Computed values

- otherwise clean InN(10-10) surface, reaction Mg(C5H5)2(g) + NH2* → NH(MgC5H5)* + C5H6(g) (exchange with a surface group; the two bonds swap partners) at a surface In atom, neighbouring N site occupied by H, cell area 1.61 nm²: r²SCAN+rVV10 (remark: the surface rearranged as it relaxed) r(Mg-N), bond formed, in the product geometry 2.09 Å